1. Ce-alloyed polar Pca2₁ ZrO2 with Ce on 12.5% of cation sites, epitaxially strained to the (111) plane of the polar phase at 0% biaxial strain, in its own lowest-energy orientation, single Zr28Ce4O64 SQS: r2SCAN+rVV10 CN_eff(Ce) 6.8, d_mean(Ce), bond length 2.273 angstrom, CN_eff(Zr) 6.7, d_mean(Zr), bond length 2.151 angstrom, CN_eff(O) 3.4, d_mean(O), bond length 2.161 angstrom